LaFBr$_{2}$ in P6$_{3}$/mmc, uniaxially strained by -0.75% along [11$\bar{2}$0]; HSE06+D3 (remark: without LO-TO splitting); highest phonon wavenumber at q = 0 (without LO–TO splitting) 310 1/cm
Ag$_{2}$CdGeSe$_{3}$Te in Cm; r2SCAN; softest optical mode frequency at q = 0 (negative if unstable) 24.41 1/cm
LaGaO$_{2}$S in P4mm; r²SCAN+D3(BJ); CBM effective mass 0.25 m_0
RbLi₂OCl in P4/mmm, No. 123; MACE-MPA-0+D3(BJ) (machine-learned potential); Hill shear modulus 16.92 GPa; VRH Young's modulus 41.16 GPa; frequency of the highest optical mode at Γ in the computed cell 408.2 1/cm; ν (Hill average) 0.216
Pt$_{5}$Mg in P4/mmm; HSE12; softest optical mode frequency at q = 0 (negative if unstable) 49.23 1/cm
CsCl-type PdAl, biaxially strained by -1.2% in the (001) plane; SG4 (remark: doubtful: the k-mesh, or the interpolation on it, may be too coarse); ΔE vs. the undeformed cell 0.705 meV atom⁻¹; average in-plane normal stress (+ tensile, − compressive) -1.232 GPa
In$_{4}$AlN$_{2}$Sb$_{3}$ in R3m; MS0; calculated band gap 0.00 eV
Ge$_{2}$W in I4/mmm; r2SCAN; phonon-limited basal-plane resistivity at room temperature 33.13 μΩ·cm; c-axis electron-phonon resistivity at room temperature 20.82 μΩ·cm; dimensionless electron–phonon coupling λ$_{el}$-ph 0.203; electronic mean free path ℓ at room temperature 15.33 nm